First-principles data

crystal	space group	case	functional	remark	bulk elastic modulus [GPa]	observed
Ga₄TiSr	P6/mmm, #191	-	PET-OMat-S (machine-learned potential)	-	57	-
ordered InP₀.₅As₀.₅	P4̄m2, #115	-	GFN1-xTB (tight binding)	-	60	-
GaCd₂Ni₃	P4/mmm, #123	-	PBE	-	121	-
AuTi	Pm3̄m, #221	fixed TiZn cell	r2SCAN	-	260	-
WTiC	P3m1, #156	-	PET-OMat-S (machine-learned potential)	-	224	-
hcp Al	P6₃/mmc, #194	relaxed from hcp	revPBE+D3(BJ)	-	91	Al (Fm-3m): bulk modulus = 70 GPa
Ba3SiO	Pm-3m	-	PBE	-	39	-
fcc Au	-	-	PBEsol	doubtful	176	bulk modulus = 166 GPa (298 K)
LaGe₃	Pm3̄m, #221	-	PBEsol	-	78	-
NbSeTe	P6₃mc, #186	-	PBE+D3(BJ)	-	46	-
B₂Al₃As₄Sb	Cm, #8	-	PET-OMat-S+D3(BJ) (machine-learned potential)	-	80	-
Al₃In₃P₅As	P3m1, #156	-	GFN1-xTB (tight binding)	-	67	-